Simulation summary

Crystal & Symmetry & Theory & DOS near E_F (about ±0.2 eV) [states/eV per atom] \\
\hline
WTa2B6 & No. 166 & LDA (VWN) & 0.382 \\